Simulation summary

| Compound | Space group | Case | Theory | Remark | Result |
|---|---|---|---|---|---|
| diamond cubic Si | Fd-3m | Zn on Si's site next to interstitial Ni, net spin 2 μB at charge 0 and 1 μB at charge -1 | DD-r2SCAN | the spin is unsure; such barriers missed their lab check, and real ones can be far lower | activation barrier for capture of an electron at charge 0, Marcus model 0.34 eV; non-radiative hole-capture barrier by Marcus theory, starting from charge state -1 1.11 eV |
| monoclinic HfO2 | P21/c | Li on Hf's site, net spin 2 μB at charge +1 and 1 μB at charge 0 | HSE06 | the same atoms are lower as another defect; from an extrapolated curve; such barriers missed their lab check, and real ones can be far lower | activation barrier for capture of an electron at charge +1, Marcus model 2.49 eV |